Computed values

compound  space group  case  method  remark  result
LaNi2PSn  P4/nmm  -  HSEsol  -  electronic density of states near the Fermi level (within about 0.2 eV) 0.453 states/eV per atom
Al5TaTi4  P4/mmm  -  HSE06  -  electronic density of states near the Fermi level (within about 0.2 eV) 0.515 states/eV per atom
GeNi2Sr  R-3m  (11-20) facet, 4.1 Å thick  PBEsol  -  electronic density of states near the Fermi level (within about 0.2 eV) 0.492 states/eV per atom
AgAuSn2  P21/m  (001) facet, 7.0 Å thick  vdW-DF  -  electronic density of states near the Fermi level (within about 0.2 eV) 0.413 states/eV per atom
As2Pd8Sn  P-1  (100) facet, 8.9 Å thick  PBEsol  -  electronic density of states near the Fermi level (within about 0.2 eV) 0.434 states/eV per atom
MnPtRh3  P21/m  (010) facet, 5.7 Å thick  PBEsol  not the ground state  electronic density of states near the Fermi level (within about 0.2 eV) 1.437 states/eV per atom; spin polarization near EF 13.95 %; largest single-site spin moment (m_max) 3.696 μB
Ru4CuAl5  P4/m  -  r2SCAN+SOC  -  electronic density of states near the Fermi level (within about 0.2 eV) 0.275 states/eV per atom
Al3Pt2Sr2  C2/m  (100) facet, 4.9 Å thick  r2SCAN+SOC  doubtful  electronic density of states near the Fermi level (within about 0.2 eV) 0.550 states/eV per atom
Fe4Ni5Pd4  -  (100) thin film, thickness: approx. 9 Å, indexing: ordered cell, substitution: Mn for outermost Fe  HISS  doubtful: the cells may be in different spin or electronic states, so their differences needn't come from the stated change  electronic density of states near the Fermi level (within about 0.2 eV) 0.156 states/eV per atom; spin polarization near EF -14.49 %
beta-Mn-type Al2CMo3  -  (001) facet, 5.1 Å thick  PBEsol  -  electronic density of states near the Fermi level (within about 0.2 eV) 0.825 states/eV per atom
Cr2S4Zr  -  (001) thin film, thickness: approx. 11 Å, indexing: ordered cell, substitution: Se for outermost S  PBEsol  -  electronic density of states near the Fermi level (within about 0.2 eV) 0.617 states/eV per atom; spin polarization near EF 23.71 %; largest single-site spin moment (m_max) 1.607 μB
NiRh5  P4/mmm  (110) facet, 5.7 Å thick  HSE12  doubtful  electronic density of states near the Fermi level (within about 0.2 eV) 0.774 states/eV per atom